DFT results

Compound; System; Theory; Remark; s-projected atomic spin population (PAW sphere) [electrons]; Atomic p spin population (PAW sphere) [electrons]
InGaZnO4 (amorphous, low density, 5.24 g/cm³); "O atom (neighbours Ga at 1.81 Å (which has 3 O), Ga at 1.83 Å (4 O), Zn at 2.24 Å (5 O); 3.34 Å from the defect) at an O vacancy holding one H (charge 0; as H on metal; the missing O was bonded to 1 In and 2 Zn; nearest metals Zn at 1.9 Å, In at 2.4 Å, Zn at 2.9 Å, Ga at 3.1 Å and Ga at 3.4 Å)"; HSE06 on r2SCAN geometries; "a learned potential made the glass; the structure isn't a minimum in HSE06; this form is never the stable one in HSE06"; 0.004; 0.086